Computed values

hydroxylated rutile SnO2(110) (4.7 terminal OH nm⁻², 4.7 bridging OH nm⁻²), reaction O-Sn(NMe2)3* → O-SnH(NMe2)2* + MeN=CH2 (β-hydride elimination; following O-H* + Sn(NMe2)4 → O-Sn(NMe2)3* + HNMe2; the grafted Sn is bonded to one O and one OH of the surface), slab model with a 1.29 nm² lateral cell
functional: r2SCAN+rVV10
remark: other bonds change too; sensitive to the slab's thickness
d(Sn–H) at the TS (bond formed): 1.87 Å
R(C-H) in the transition-state geometry, bond broken: 1.58 Å
R(Sn-N) in the transition-state geometry, bond broken: 2.32 Å
lower bound on ν_imag at the transition state: 858 cm^-1